{"formula": "amorphous indium gallium zinc oxide with an atomic ratio of In:Ga:Zn = 1:1:2", "case": "Ga atom (bonded to 4 O; 3.25 Å from the defect) at an O vacancy holding one H (charge -1; as H on metal; the missing O was bonded to 2 In and 2 Zn; nearest metals Zn at 1.9 Å, In at 2.1 Å, Zn at 2.7 Å, In at 3.0 Å and Ga at 3.2 Å)", "xc": "LAK on r2SCAN geometries", "remark": "such values missed their lab check; a learned potential made the glass; metals trap two of the electrons, and in HSE06 such forms are almost never as stable as charge +1", "gallium-71 quadrupolar coupling C_Q [MHz]": 16.2}
{"formula": "amorphous indium-gallium oxide (1:2 In:Ga)", "case": "Ga atom (bonded to 4 O; 3.18 Å from the defect) at an O vacancy (charge +2; the missing O was bonded to 1 In and 2 Ga; nearest metals Ga at 1.8 Å, In at 2.1 Å, Ga at 2.6 Å, Ga at 3.2 Å and In at 3.3 Å)", "xc": "r2SCAN", "remark": "such values missed their lab check; a learned potential made the glass; includes a lasting rearrangement of the glass", "gallium-71 quadrupolar coupling C_Q [MHz]": -7.6, "η (EFG)": 0.88}